tetragonal YBi2O4Cl (P4/mmm), +2.25% uniaxial strain along [001] by DFT-PBE → CBM effective mass 0.28 mₑ
ZrHfO4 (I-4m2), +1.5% biaxial strain in the (001) plane by optB88-vdW → CBM effective mass 0.63 mₑ
trigonal Ga5AlN6 (P3m1) by DFT (LDA) → CBM effective mass 0.20 mₑ
trigonal ordered W0.75Mo0.25S0.75Se1.25 (P3m1), -3.6% biaxial strain in the (0001) plane by GFN1-xTB (tight binding) → CBM effective mass 0.75 mₑ
Ge2Sb2S5 (P-3m1) by rev-vdW-DF2 → CBM effective mass 0.21 mₑ
cubic Li3Bi (Fm-3m), at 2 GPa by DFT-PBE → CBM effective mass 0.35 mₑ
monoclinic SnSi5Ge6 (C2), +2% biaxial strain in the (010) plane, other dimensions held by DFT-PBE (remark: doubtful: the gap is so narrow that the bands may be inverted) → CBM effective mass 0.13 mₑ
rhombohedral ordered W0.5Mo0.5S2 (R3m), +2.4% biaxial strain in the (0001) plane, other dimensions held by PBE+D3(BJ) → CBM effective mass 0.61 mₑ
Pb2ZrSnO6 (P4/mmm) by DFT-PBE → CBM effective mass 0.30 mₑ
orthorhombic YZrNO2 (Pmma) by rSCAN → CBM effective mass 0.47 mₑ
BaCaZr2O6 (Amm2) by DFT-PBEsol → CBM effective mass 0.74 mₑ
monoclinic ordered GeS0.25Se0.5Te0.25 (Pm), +1.5% uniaxial strain along [001] by rev-vdW-DF2 → CBM effective mass 0.25 mₑ
tetragonal ordered PbZr0.5Ti0.5O3 (P4/mmm) by mBJ (remark: doubtful) → CBM effective mass 0.96 mₑ
trigonal ordered AlAs0.5Sb0.5 (P3m1) by SCAN → CBM effective mass 0.13 mₑ
SnGeSi2O8 (Pm) by DFT-PBEsol → CBM effective mass 0.30 mₑ
tetragonal TiBrCl (P4/nmm) by DFT (LDA) (remark: doubtful) → CBM effective mass 0.69 mₑ
cubic Sr2PbSnO6 (Fm-3m), on the lattice of Sr2TiSnO6 by DFT-r2SCAN → CBM effective mass 0.22 mₑ
tetragonal ordered Cd0.8Hg0.2S (I-4m2), +1.5% shear strain between [100] and [001] by DFT-PBE → CBM effective mass 0.09 mₑ
monoclinic InGa2BN4 (Cm), at 20 GPa by PBE+D3(BJ) → CBM effective mass 0.26 mₑ
cubic Cs2NaAlCl6 (Fm-3m) by DFT-PBEsol → CBM effective mass 0.42 mₑ
gamma-Mg2SiO4, +3.6% shear strain between [001] and [110] by DFT-PBE → CBM effective mass 0.38 mₑ
rhombohedral ordered In0.5GaAl0.5O3 (R3) by RPBE → CBM effective mass 0.26 mₑ
tetragonal SnSi2C3 (I-4m2) by mBJ → CBM effective mass 0.33 mₑ
monoclinic B6N5P (Cm), -1% biaxial strain in the (010) plane by DFT-PBEsol → CBM effective mass 0.42 mₑ